Formula & Case & Method & Remark & Transition level above valence band (+1/0) [eV] & Transition level below conduction band (+1/0) [eV] \\
\hline
α-alumina & aluminum monovacancy, spin magnetic moments of 2 and 3 μB in charge states +1 and 0, respectively, metastable in charge state 0 & r2SCAN & the spin is unsure; one charge would lose its carrier to a band; this method missed its lab check & 0.00 & 7.15 \\